Compound	Space group	Method	Remark	Energy of formation [eV/atom]
PtSTe	F-43m	DFT (PBEsol)	-	-0.38
Pb3S2Se	P-3m1	PET-MAD-S 1.6 (machine-learned potential)	-	-0.70
Cs2AuI	P4/mmm	BEEF-vdW	-	-1.12
WRu5N3	P3m1	DFT (PBEsol)	-	0.33
VMo3N4	P-3m1	r2SCAN+SOC	-	-0.69
PbSnTeSe	P21/m	LAK	doubtful: it includes the strain energy of another functional's geometry	-0.38
LiGaS2 (lithium thiogallate)	I-42d	r2SCAN+rVV10	-	-1.25
HfPtZn2	F-43m	r2SCAN meta-GGA	-	-0.61
B3Sb2P	Cmc21	DFT-LDA	doubtful: it includes the strain energy of another functional's geometry	0.13
ZrSnBr8	P2	DFT-LDA	doubtful: it includes the strain energy of another functional's geometry	-1.31
Na6OTe2	Fm-3m	DFT-LDA	-	-1.03
Y2PtAu	Amm2	r2SCAN+SOC	-	-1.18